{"compound": "4H-SiC", "space_group": "P63mc", "system": "Mg on Si's site, 4H polytype, charge 0, C3v symmetry, local vibrational mode: the 2nd highest of 3, mostly of atoms other than the defect's Mg, 2-fold degenerate, in a phonon gap", "method": "r2SCAN meta-GGA", "share of the mode's kinetic energy (on a C 2.10 Å from the defect's Mg)": 0.29, "share of the mode's kinetic energy (on a C 2.11 Å from the defect's Mg)": 0.29, "share of the mode's kinetic energy (on the defect's Mg)": 0.04, "share of the mode's kinetic energy (on a nearby Si, the highest in share of 4 such)": 0.04, "share of the mode's kinetic energy (on a nearby Si, the 2nd highest in share of 4 such)": 0.04, "share of the mode's kinetic energy (on a nearby Si, the 3rd highest in share of 4 such)": 0.04}
{"compound": "a-InGaZnO (In:Ga:Zn = 1:1:2)", "system": "In atom (bonded to 5 O; 3.07 Å from the defect) at interstitial H (charge -1; as a hydroxyl; nearest metals Ga at 2.3 Å, Zn at 2.4 Å, In at 3.0 Å, Ga at 3.1 Å and In at 3.1 Å)", "method": "HSE06 on r²SCAN geometries", "remark": "such values missed their lab check, which had only other elements; a learned potential made the glass; it may ionize in a larger cell; metals trap two of the electrons, and in HSE06 such forms are almost never as stable as charge +1", "quadrupole coupling C_Q of ¹¹⁵In [MHz]": -233}
{"compound": "gas-phase reaction SiH2I2 + CH3CH(CH3)OH → SiHI2OCH(CH3)2 + H2", "method": "ωB97X-D3(BJ)", "reaction entropy at 298 K and 1 bar [J/(mol K)]": -63.4, "zero-point contribution to the reaction enthalpy [kJ/mol]": -17.4}
{"compound": "hydroxylated anatase TiO2(001) at a terminal OH coverage of 4.7 nm⁻²", "system": "Si atom (in H2ISi; bonded to 2 H and I, and to O of the surface) of reacted SiH2I2 (split into H2ISi (on O) and I (on Ti)), adsorbed at a surface density of 0.78 × 10¹⁴ per cm²", "method": "r²SCAN+rVV10", "remark": "the real surface's full reconstruction is left out; other products may be lower", "bond length Si-H [Å]": 1.47, "bond length Si-I [Å]": 2.54, "bond length Si-O (to the surface) [Å]": 1.61, "height above the adsorbate-free surface's top heavy atom [Å]": 1.8}
{"compound": "Mo2C", "space_group": "Pbcn", "system": "Pd dopant on a C site (Pd_C), chemical-potential range limited by precipitation of the pure elements or by vacancies forming spontaneously, without other compounds as competing phases", "method": "optB86b-vdW on r²SCAN geometries", "remark": "not checked against measurements", "solution energy (Mo-rich, Pd from bulk Pd) [eV]": 4.91, "solution energy (C-rich, Pd from bulk Pd) [eV]": 5.47}
{"compound": "reaction Rh(EtCp)(cod)* → Rh(cyclo[CH2CH2CHCHCH2CHCHCH])(EtCp)* + H* on Rh(111) precovered with 10.2 H per nm²", "system": "1.57 nm² cell, cod: 1,5-cyclooctadiene", "method": "harmonic transition-state theory on rev-vdW-DF2", "remark": "this method missed its lab check on clean surfaces' barriers; may be too fast, as any rise to the separated fragments isn't counted", "log10 of the forward rate constant in s⁻¹ (200 °C)": 8.2, "log10 of the forward rate constant in s⁻¹ (300 °C)": 9.0, "log10 of the forward rate constant in s⁻¹ (400 °C)": 9.5}
{"compound": "gaseous B(NH2)", "system": "name: amidoboron", "method": "binary-encounter-Bethe (BEB) theory on G0W0 levels//ωB97X-D3(BJ)", "remark": "this method missed its lab check", "peak total electron-impact ionization cross section [Å²]": 4.82}
{"compound": "β-Si3N4", "system": "Al dopant on a Si site adjacent to a C dopant on a N site (Al_Si–C_N), lowest-energy configuration for each charge state", "method": "r2SCAN meta-GGA", "remark": "the pair may not be bound; not checked against measurements", "relaxation volume (charge -1, Fermi level at the valence band top) [Å³]": 8.5, "relaxation volume (charge -1, Fermi level at the conduction band bottom) [Å³]": 6.2}
{"compound": "Si4O5N2 film on the Si(001) substrate", "system": "N vacancy (charge +1; 1.9 Å into the amorphous Si4O5N2 from the interface; nearest its centre are O at 0.2 Å, Si at 1.7 Å and Si at 1.8 Å) in a stack", "method": "PBEsol on HSE06 geometries", "remark": "atoms' shifts narrowly missed their lab check; one small model of the interface; atoms move off their sites", "initial-state O 1s binding-energy shift caused by the defect (one atom 0.2 Å from the defect's centre) [eV]": 2.29, "initial-state Si 2p binding-energy shift caused by the defect (one atom 1.7 Å from the defect's centre) [eV]": 1.26, "initial-state Si 2p binding-energy shift caused by the defect (one atom 1.8 Å from the defect's centre) [eV]": 1.31, "initial-state Si 2p binding-energy shift caused by the defect (one atom 1.9 Å from the defect's centre) [eV]": 1.27, "initial-state O 1s binding-energy shift caused by the defect (one atom 2.4 Å from the defect's centre) [eV]": 0.78, "initial-state O 1s binding-energy shift caused by the defect (mean over 2 atoms 2.6 Å from the defect's centre) [eV]": 0.81}
{"compound": "zincblende GaAs", "space_group": "F-43m", "system": "Si dopant on an As site adjacent to a vacant As site (Si_As–Vac_As), spin state with total moment 1 μB for defect charge +1 and 0 μB for defect charge 0", "method": "HSE06 hybrid DFT", "remark": "one charge is never the lowest (negative U); from an extrapolated curve; such values missed their lab check", "relaxation energy (charge +1, from the geometry of charge 0) [eV]": 0.73}
{"compound": "MgZnO2", "space_group": "Pmc21", "system": "interstitial Ni, an ordered alloy, with the pure elements as reservoirs", "method": "r²SCAN with HSE06 band edges", "remark": "a lower state may be missing; an unsure finite-size correction; not checked against measurements", "formation energy with Fermi level in mid gap [eV]": 1.88, "most stable charge with Fermi level in mid gap [e]": 2}
{"compound": "clean (10-10)-oriented GaN", "system": "band of the antisymmetric Ga-N stretch of NH bonded to three Ga (2 modes per cell) at the reacting site after the step H2O(g) → OH* + H* (at two bonded surface atoms (bare Ga and bare N)), 1.3 nm² per periodic cell", "method": "rev-vdW-DF2", "remark": "not checked against measurements; the product may have lower forms; less sure, as it couples to atoms that were held", "infrared intensity (per cell, field normal to the surface) [km/mol]": 0.5}